- C10H12O3N2 in P1: r2SCAN+rVV10 average C Bader charge 0.50 e, average H Bader charge 0.12 e, average O Bader charge -1.21 e, average N Bader charge -1.44 e